First-principles data

[MACE-MPA-0 (machine-learned potential)] VS₂ [No. 227]: volume = 17.6 Å3/atom
[HSE06+D3(BJ)] HfZr₂TiTe₈ [No. 10]: volume = 27.0 Å3/atom